Task: estimate the r²SCAN result for FeNiP [P-62m].
Answer: magnetization M 0.7 μB/atom

Q: What does PBEsol give for orthorhombic Fe4 Mo1 [Fmmm] (remark: doubtful: it relaxed to a cell whose proportions differ from the given one's by over 8%)?
A: The magnetization M is 1.7 μB/atom.

Measurements on unstrained MnAlGe (Cu2Sb type, P4/nmm) find a saturation moment per atom of 0.567 μB (spontaneous moment).
Task: estimate the HSE06 result for Cu2Sb-type MnAlGe (+2% uniaxial strain along [001]).
Answer: magnetization M 1.2 μB/atom

Q: What does HSE06 give for tetragonal Ga2 La1 Mn2 [I4/mmm] (remark: not the ground state)?
A: The magnetization M is 1.7 μB/atom.